Crystal  Space group  System  Functional  Remark  Result
Hf<sub>4</sub>ZnC<sub>3</sub>  P6<sub>3</sub>/mmc, No. 194  -  MACE-MPA-0 (machine-learned potential)  -  elastic constant C<sub>44</sub> 100.6 GPa; ν (Hill average) 0.214; polycrystalline longitudinal elastic wave velocity v<sub>l</sub> 5.162 km/s; transverse acoustic velocity v<sub>T</sub> in polycrystalline form 3.112 km/s; Debye temperature derived from elastic moduli 420.1 K
In<sub>2</sub>Al<sub>3</sub>NSb<sub>4</sub>  R3m, No. 160  in the unit cell of In<sub>2</sub>Ga<sub>3</sub>NSb<sub>4</sub>  WC  -  density of states N(E) averaged over approximately E<sub>F</sub> ± 0.2 eV 0.161 states/eV per atom
ZrNbCN  Pmma  +1% biaxial strain in the (001) plane  DFT-HSE06  -  density of states N(E) averaged over approximately E<sub>F</sub> ± 0.2 eV 0.171 states/eV per atom
AgCuZn<sub>4</sub>  C2/m, No. 12  -  BEEF-vdW  doubtful: it relaxed to a cell whose proportions differ from the given one's by over 8%  density of states N(E) averaged over approximately E<sub>F</sub> ± 0.2 eV 0.239 states/eV per atom
TiW<sub>2</sub>AlC<sub>2</sub>  P6<sub>3</sub>/mmc, No. 194  -  TASK  -  density of states N(E) averaged over approximately E<sub>F</sub> ± 0.4 eV 0.400 states/eV per atom
SiC<sub>2</sub>N<sub>4</sub>  Pn-3m, No. 224  +1% (001) biaxial strain  vdW-DF2  -  calculated minimum direct energy gap 3.676 eV
MgHf<sub>2</sub>N  C2/m, No. 12  -  MS0  -  density of states N(E) averaged over approximately E<sub>F</sub> ± 0.2 eV 0.548 states/eV per atom; average v<sub>F</sub> 3.915 10⁵ m/s
Co<sub>3</sub>Sn<sub>2</sub>Sb  P4/mmm, No. 123  -  PET-OMat-S (machine-learned potential)  -  elastic constant C<sub>44</sub> 6.51 GPa; ν (Hill average) 0.438; polycrystalline longitudinal elastic wave velocity v<sub>l</sub> 3.541 km/s; transverse acoustic velocity v<sub>T</sub> in polycrystalline form 1.173 km/s; Debye temperature derived from elastic moduli 157.7 K